Crystal & Space group & System & Theory & Result \\
\hline
TiNbTc$_{2}$(110) slab & Fm$\bar{3}$m & - & r2SCAN & surface formation energy 2.9 J m⁻² \\
FeZn$_{2}$ & Cmcm & - & r2SCAN & average formation energy E$_{f}$ for a vacancy set 0.79 eV \\
Y$_{2}$NiAlGe$_{5}$(110) slab & Amm2 & no spin & r2SCAN & vacuum work function 3.9 eV \\
Sc$_{3}$Mg$_{3}$Pt$_{2}$ & P$\bar{6}$2m & - & r2SCAN & V/N 20 Å^3/atom \\